gaseous Nb(O)H3⁺, doublet, rearranged, cation of: trihydridooxoniobium by ωB97X-D3(BJ) → charge on the Nb atom from Hirshfeld population analysis (HPA) 1.16 e, charge on the O atom from Hirshfeld population analysis (HPA) -0.25 e, lowest H Hirshfeld atomic charge -0.09 e, Hirshfeld charge of the most positive hydrogen atom 0.10 e, Hirshfeld spin density on Nb 0.95, Hirshfeld spin density on O -0.04
gaseous AlO2⁺, singlet, rearranged, cation of: aluminium dioxide by r2SCAN-D4//ωB97X-D3(BJ) (remark: a ground state's spin is unsure) → triplet energy relative to the singlet (without ZPE) 0.21 eV
surface reaction AlH3Cl(ads) + RhCl2(ads) → AlH2Cl(ads) + RhHCl2(ads) on Al/Rh-terminated RhAl(110) by optB88-vdW//rev-vdW-DF2 (remark: the same calculation in rev-vdW-DF2 missed its lab check; only an estimate, as no saddle converged; further bonds break past the saddle) → activation barrier with respect to the separately adsorbed reactants 0.70 eV
reaction 3 IrCp(CO)2(g) + 5 SiH4(g) → Ir3Si5(s) + 3 CpH(g) + 6 CO(g) + 17/2 H2(g) by optB88-vdW//rev-vdW-DF2 (remark: this method missed its lab check, putting depositions too far uphill) → electronic reaction energy ΔEr -1.83 eV, ΔG_rxn (200 °C, each gas at 1 bar) -7.70 eV, ΔG_rxn (300 °C, each gas at 1 bar) -8.83 eV, ΔG_rxn (400 °C, each gas at 1 bar) -9.97 eV
perovskite SrTiO3 with 1 La for Sr and 1 N for O in 4 formula units, lowest arrangement found, stress-free, space group P1, pseudocubic axes a ≤ b ≤ c by LDA (remark: not checked against measurements; omits the quantum motion that keeps real SrTiO3 non-polar; includes local shifts around the defects) → average polar shift of Ti in the a direction 0.011 Å, average polar displacement of Ti along b 0.031 Å, polar displacement parallel to c averaged over titanium sites 0.004 Å
iridium (Fm-3m, no. 225), suspended (111)-oriented film, 1.11 nm in thickness,, 5 atomic layers, with 7.8 H atoms/nm² adsorbed in an ordered layer on the top face, 300 K, current along [10-1], by projection on atomic spheres by r²SCAN → proportion of the total ballistic conductance G_bal in the hydrogen adlayer 0.1 %, relative contribution of atomic layer 1 from the top to the ballistic conductance 19.5 %, relative contribution of atomic layer 2 from the top to the ballistic conductance 17.7 %, relative contribution of atomic layer 3 from the top to the ballistic conductance 16.9 %, relative contribution of atomic layer 4 from the top to the ballistic conductance 21.4 %, relative contribution of atomic layer 5 from the top to the ballistic conductance 24.5 %
cobalt monosilicide (P2_13, no. 198), V_Si by r2SCAN + dilute-defect thermodynamics (remark: not checked against measurements; it's magnetic in only some functionals) → low-T effective defect formation energy, E_f^eff, for the on-stoichiometry crystal 1.40 eV
clean Ta(110) surface, surface Ta atom (bonded to 10 Ta, and to Al of the adsorbate; level with the adsorbate-free surface's top heavy atom; one of 2 alike) beside reacted AlCl3 (split into Al (on Ta) and 3 × Cl (on Ta)), coverage 0.81 per nm² by PBEsol ΔSCF on r2SCAN+rVV10 geometries (remark: its lab check passed, but had no case like this; other products may be lower) → Ta 4f7/2 binding energy (referenced to the Fermi level, calibrated to one measured line) 21.67 eV, EB(Ta 4f7/2) − EB(substrate Ta 4f7/2) 0.10 eV
clean W(110) surface, reaction Si2Cl6 → Si2Cl3* + Cl* + Cl* + Cl* (in which further bonds part too), 1.13 nm² cell, gas at 10 Pa by transition-state theory on rev-vdW-DF2//r2SCAN+rVV10 (remark: this method missed its lab check on sticking probabilities; a lower, reacted state exists) → Arrhenius activation energy for reaction from the adsorbed state (250 °C) 0.10 eV, log10 of the first-order rate constant for reaction of the adsorbed species, in s⁻¹, at 250 °C 11.4, log10 of the reactive sticking coefficient at 250 °C -0.5
wurtzite-structure ZnO (10-10) facet taken from the bare state to a surface loading of 4.5 H atoms per nm², reaction H(g) → H(surface), 1.34 nm² cell by r2SCAN+rVV10 (remark: not checked against measurements) → ΔEr averaged over coverage from 0 to this value -2.55 eV
(110) face of germanium capped with hydrogen atoms, reaction PH3(g) + H* → PH2* + H2(g) (exchange with a surface group; the two bonds swap partners) at a surface Ge atom, 1.36 nm² cell by r2SCAN+rVV10 → change in activation energy on including ZPE, with the adsorbed state as the initial state -0.08 eV, zero-point vibrational energy (ZPVE) correction to the TS energy, relative to the separated reactants -0.05 eV, ZPE shift of the initial-state adsorption energy (before reaction) 0.03 eV, change in the reaction energy on including ZPE, for separated reactants going to separated products -0.09 eV
CH3C(CH)CHC(C)CH2* → CH3C(C)CHC(C)CH2* + H* on Ru(10-15) by r2SCAN+rVV10//rev-vdW-DF2 (remark: not checked against measurements) → reaction energy for separately adsorbed reactants and products -1.08 eV
amorphous In-Ga-Zn-O (In:Ga:Zn = 5:1:6), O atom (bonded to 4 In; 2.54 Å from the defect) at interstitial H (charge -1; as H on metal; nearest metals In at 1.9 Å, In at 1.9 Å, In at 2.8 Å, Zn at 3.0 Å and Zn at 3.2 Å) by r²SCAN (remark: such values missed their lab check; a learned potential made the glass; usually not the lowest form at this charge) → oxygen-17 quadrupolar coupling C_Q -2.58 MHz, asymmetry parameter of the nuclear quadrupole interaction 0.36
initially clean Cu(110) after adsorption of 16.7 N atoms per nm², reaction 1/2 N2(g) → N(surface), 0.72 nm² cell by RPBE//r2SCAN+rVV10 (remark: r2SCAN+rVV10 missed its lab check; a rebuilt layer, which a real surface needn't reach; the slab may be too thin) → ΔEr averaged over coverage from 0 to this value 1.33 eV, ΔEr averaged over the coverage interval starting at 11.2 nm⁻² and ending at this coverage 1.46 eV
ruthenium monoaluminide (Pm-3m, no. 221), O_i, most stable site, O next to 2 Al and 4 Ru, O taken from O2 gas by PBEsol on rescaled r2SCAN geometries (remark: not checked against measurements) → solution energy E_sol excluding zero-point energy -0.78 eV, energy of solution corrected for zero-point vibrations using r2SCAN frequencies -0.74 eV
+3.0% biaxially strained clean GaN(10-10), neutral O atom on N's site, 1.40 nm² cell by r2SCAN+rVV10 → average length of the bonds to the host lattice formed by oxygen in the topmost atomic plane 1.93 Å, average O–host bond length for O in the second atomic layer 2.07 Å, average O–host bond length for O in the third atomic layer 2.08 Å, mean distance from oxygen in the sixth atomic layer to its bonded host neighbours 2.06 Å
pyridine adsorbed on bare monoclinic HfO2(-111), coverage 0.76 per nm², intact by RPA+rSE@PBEsol//r2SCAN+rVV10 (remark: not checked against measurements) → Ead (negative values indicate attraction to the surface) -1.55 eV
short-circuited Rh(001)/BaTiO3(001)/Rh(001) capacitor with a tetragonal P4mm film, 16 cation planes thick, ending in TiO2 below and BaO above, fcc Rh strained to fit the film, abrupt single-domain model, polarized toward the top interface, planes counted from the interface that the polarization points away from by r2SCAN+rVV10 (remark: not checked against measurements) → cation–anion polar displacement along the film normal in cation plane 13 0.15 Å, cation–anion polar displacement along the film normal in cation plane 14 0.15 Å, cation–anion polar displacement along the film normal in cation plane 15 0.14 Å, cation–anion polar displacement along the film normal in cation plane 16 0.16 Å
reaction MoH2(EtCp)2* → MoH2(cyclo[C(CH2CH2)CHCHCHCH])(EtCp)* + H* on Mo(110) by r2SCAN+rVV10//rev-vdW-DF2 (remark: this method puts whole depositions too far uphill) → reaction energy for separately adsorbed reactants and products -0.55 eV
gas-phase dissociation Ti(allyl)Cl3 → Ti(allyl)Cl2 + Cl by r2SCAN-D4//ωB97X-D3(BJ) (remark: not checked against measurements) → bond cleavage energy at 0 K 3.69 eV
MnCl2(10-14), reaction Mn* + 2 Cl* + pyridine(g) → Mn vacancy + MnCl2(py)(g) (py = pyridine) at a top Mn atom (originally bonded to 5 Cl), 1.58 nm² cell by rev-vdW-DF2//r2SCAN+rVV10 (remark: not checked against measurements) → overall energy of reaction per atom etched 1.14 eV
free pair of neutral argon and iron atoms, lowest electronic state found, spin-unrestricted by scalar-relativistic r2SCAN → number of spin-up minus spin-down electrons with the atoms 2 Å apart 4, number of spin-up minus spin-down electrons with the atoms 2.2 Å apart 4, number of spin-up minus spin-down electrons with the atoms 2.4 Å apart 4, number of spin-up minus spin-down electrons with the atoms 2.6 Å apart 4, number of spin-up minus spin-down electrons with the atoms 2.8 Å apart 4, number of spin-up minus spin-down electrons with the atoms 3 Å apart 4
the reactant complex of the gas-phase protolysis Zn(C2H5)2 + (CH3)2NNH2 → Zn(CH3N(CH3)NH)(C2H5) + C2H6, singlet by r2SCAN-D4//ωB97X-D3(BJ) (remark: not checked against measurements) → ΔH_298 with respect to the isolated reactants -46.6 kJ/mol
loss of one Cl atom from adsorbed Al(C2H5)3Cl to the Al/Co-terminated CoAl(110) surface, leaving Al(C2H5)3* and Cl* by optB88-vdW//rev-vdW-DF2 (remark: the same calculation in rev-vdW-DF2 missed its lab check) → barrier height from the adsorbed reactant to the transition state 0.10 eV